First-principles data

[r2SCAN] K3LiCa4(BO3)4 in R3: static dielectric constant ε0 = 6.9
[r²SCAN+rVV10] Hf2ClF7 in Pm, no. 6: static dielectric constant ε0 = 5.9
[r2SCAN] Na2HgO2 in I4/mmm, no. 139: static dielectric constant ε0 = 6.3
[r²SCAN+rVV10] LiLaTe2 in P21/c, no. 14: static dielectric constant ε0 = 15.8
[HSE06] CaBiO2Cl in P21/m, no. 11: static dielectric constant ε0 = 13.6
[r2SCAN] NaMg4(AsO4)3 in I-42d, no. 122: static dielectric constant ε0 = 7.6
[r2SCAN] Zn2Si2O3(PO4)2 in P1: static dielectric constant ε0 = 5.8
[r2SCAN] Be2VO3F3 in C2, no. 5: static dielectric constant ε0 = 5.0
[r2SCAN] InGaSe3 in P61, no. 169: static dielectric constant ε0 = 11.7
[r²SCAN+rVV10] Li2Br3O2(ClO2) in P-1, no. 2: static dielectric constant ε0 = 7.1
[r2SCAN] beta-HfMo2O8 in C2/c, no. 15: static dielectric constant ε0 = 12.7
[r2SCAN] Cd3BeTe4 in P-43m, no. 215: static dielectric constant ε0 = 10.5
[r²SCAN+rVV10] CsCuCdS2 in I-4m2, no. 119: static dielectric constant ε0 = 35.3
[r²SCAN+rVV10] PbBiScSe4 in P2/m, no. 10: static dielectric constant ε0 = 154.0
[r²SCAN+rVV10] Pb3S2I2 in R-3m, no. 166: static dielectric constant ε0 = 62.6
[HSE06+D3] wurtzite InSb: static dielectric constant ε0 = 13.8 [experiment: InSb (F-43m): static permittivity 18 (300 K)]